DFT results

formula & space group & theory & result \\
\hline
MgFeVMo$_{3}$O$_{14}$ & P2$_{1}$, monoclinic & r2SCAN+U & occupation n_3d per Fe atom 5.6; occupied Fe 3d band center relative to the valence band maximum -5.57 eV; occupation n_3d per V atom 2.9; occupied V 3d band center relative to the valence band maximum -2.65 eV; occupation n_4d per Mo atom 3.3; occupied Mo 4d band center relative to the valence band maximum -4.13 eV \\
CsCdZnCl$_{5}$ & C2/c, monoclinic & r2SCAN+rVV10 & average volume per atom 28.9 A^3/atom \\
CoTi$_{3}$Te$_{6}$ & R-3, rhombohedral & r2SCAN & on-site magnetic moment m_Te -0.04 μB \\
C$_{6}$H$_{8}$N$_{2}$O$_{4}$S & P2$_{1}$/m, monoclinic & r2SCAN+rVV10 & average volume per atom 9.9 A^3/atom \\
C14H18Cl2N2Pd & P-1 & r2SCAN+rVV10 & energy separation between the two highest valence bands 0.22 eV \\
Rh$_{2}$ZrAl & Fm-3m, cubic & r2SCAN & occupation n_4d per Rh atom 8.4; occupied Rh 4d band center relative to the Fermi level -3.38 eV; occupation n_4d per Zr atom 2.9; occupied Zr 4d band center relative to the Fermi level -3.60 eV; occupation n_3p per Al atom 2.2; occupied Al 3p band center relative to the Fermi level -3.84 eV \\
La$_{11}$Co$_{5}$In & C2/m, monoclinic & r2SCAN & NN La–Co separation 2.43 angstrom; NN La–In separation 3.48 angstrom \\
Ba$_{2}$SbTe$_{5}$ & I4mm, tetragonal & r2SCAN+rVV10 & occupied Te 5s band center relative to the Fermi level -10.99 eV; occupation n_5p per Te atom 4.6; occupied Te 5p band center relative to the Fermi level -2.49 eV \\
CuAu4ZnAl2 & R-3m & r2SCAN & N(E$_{F}$) including spin-orbit coupling 0.22 per eV per atom \\
Pt$_{2}$InSn & P-6m2, hexagonal & r2SCAN & computed energy gap including spin-orbit interaction 0.00 eV \\
C$_{12}$H$_{19}$BO$_{3}$ & P-1, triclinic & HSE06 & computed E$_{g}$ 4.79 eV \\
La$_{8}$Ge$_{5}$Se & I-4, tetragonal & r2SCAN & resistivity × MFP, worst axis 46.6 ×10⁻¹⁶ Ω m²; charge-current spin polarization P$_{j}$ 53 % \\